{"compound": "TiN (100), bare", "system": "reaction [C4H12NSi]* + Hf(NMe2)4 → NMe2* + [C4H12NSi]Hf(NMe2)3* (Hf(NMe2)4 = tetrakis(dimethylamido)hafnium) at a full inhibitor layer of bis(dimethylamino)dimethylsilane (bound by SiMe2(NMe2)2 → SiC4H12N* + C2H6N*; 1.1 per nm²), 1.78 nm² of surface per supercell", "method": "r2SCAN+rVV10", "remark": "an unconfirmed saddle; other bonds change too", "TS Hf···N distance, shorter reacting contact [Å]": 2.38, "longer of the two Hf-N distances involved in the reaction at the transition state [Å]": 2.79, "N–Ti distance between the reacting atoms in the transition state [Å]": 2.57}
{"compound": "amorphous In-Ga-Zn oxide (In:Ga:Zn = 1:3:2)", "system": "O atom (bonded to 3 Ga; 3.56 Å from the defect) at an O vacancy holding one H (charge +1; as H on metal; the missing O was bonded to 1 In and 2 Ga; nearest metals Ga at 1.9 Å, Ga at 1.9 Å, In at 2.7 Å, Zn at 3.4 Å and In at 3.5 Å)", "method": "r2SCAN meta-GGA", "remark": "not checked against measurements; a learned potential made the glass; without the cell's charged background, about 0.2 eV higher per unit of positive charge; with the core hole its sign may differ", "initial-state O 1s binding energy relative to the average for oxygen in the defect-free film [eV]": 0.27, "O 1s binding energy shift without final-state effects, relative to the same atom in the absence of the defect [eV]": -0.06}